DFT results

| Formula | Space group | Case | lab value | Functional | Remark | E_vac − E_VBM [eV] |
|---|---|---|---|---|---|---|
| rutile GeO2 | P42/mnm | (100) surface, 17.7 Å film | - | LDA | - | 8.40 |
| NaCoF4 | Cmmm | (010) surface plane, 10.7 Å thick film | - | PBEsol+U | - | 8.38 |
| LaAlO3 | I4/mcm | (100) surface plane, 8.1 Å thick film | - | PBE | - | 6.07 |
| SnGe3S4 | - | 2D slab | - | PBEsol | doubtful | 4.79 |
| SrCaO2 | P-6m2 | (11-20) surface, 8.5 Å film | - | PBEsol | - | 2.39 |
| BaZrO3 | I4/mcm | (100) surface plane, 9.0 Å thick film | - | r2SCAN | - | 6.11 |
| WMoTeS3 | - | 2D slab | - | PBEsol | doubtful | 4.81 |
| BiSbTe3 | C2/m | 2D slab, 1-layer slab | - | PBE+D3(BJ) | - | 5.10 |
| BSbO4 | I4_1/amd | (110) surface plane, 6.7 Å thick film | - | LDA | - | 8.35 |
| Ti2SiTe6 | C2/m | (010) surface, 7.3 Å film | - | PBE | - | 5.20 |
| Si2AsP | - | neutral P on the As site (PAs) (site 2 of 3) in a sheet, supercell size: 36 atoms | - | HSE03 | doubtful | 6.04 |
| Ga5As4Sb | Imm2 | (100) surface plane, 4.1 Å thick film | - | PBEsol | - | 5.17 |
| ZrSiC2 | P6_3mc | (11-20) surface plane, 6.7 Å thick film | - | PBE | - | 3.54 |
| AlAs | - | (110)-cut slab, roughly 12 Å in thickness, outermost As sites occupied by N | - | rSCAN | - | 4.78 |
| AlN | - | (10-10) surface plane, 10.8 Å thick film | AlN (P63mc): ionisation energy 9.5 eV (air-exposed epitaxial film, unchanged after sputter and anneal, synchrotron ARUPS) | HSE06@PBE | - | 6.58 |
| Sn3Ge | P3m1 | (11-20) surface plane, 4.5 Å slab, dangling bonds saturated with H | - | PBE+D3(BJ) | - | 5.37 |